In₂O₃ (amorphous), O atom (bonded to 3 In; 3.18 Å from the defect) at an O vacancy (charge 0; the missing O was bonded to 4 In; nearest metals In at 1.8 Å, In at 1.9 Å, In at 2.2 Å, In at 2.9 Å and In at 3.5 Å) by LAK on r2SCAN geometries (remark: such values missed their lab check; a learned potential made the glass; it may ionize in a larger cell) => NQCC C_Q for ¹⁷O 4.96 MHz